DFT results

Task: estimate the DFT-r2SCAN result for CaAl2Te4 [P4/nbm] (-1% biaxial strain in the (001) plane).
Answer: cell length a 8.078 Å, c-axis length 6.757 Å, density 4.552 g/cm^3, average nearest-neighbor distance ⟨dNN⟩ 2.737 Å, minimum first-shell distance around Al 2.620 Å and maximum first-shell bond length around aluminum 2.646 Å